Al₈Ru (I4/mmm), (100) surface, 12.6 Å film by HSE12s -> work function 3.88 eV